Computed values

single zinc adatom at a close-packed step of Ta(110); PBEsol; nearest-neighbor Ta distance at the step foot: 2.59 Å; net Bader charge at the bottom of the step: -0.31 e; magnitude of the Hirshfeld-partitioned spin moment at the step foot: 0.00 μ_B